According to PET-OMAD-S (machine-learned potential), rhombohedral Ti3VC2N2 (No. 160) has a bulk modulus of 262 GPa. According to MACE-MPA-0 (machine-learned potential), trigonal MnSnNP (No. 156) (+1% uniaxial strain along [1-100], other dimensions held) has an energy relative to the unstrained cell of 0.371 meV/atom and a uniaxial stress, positive in tension of 0.704 GPa.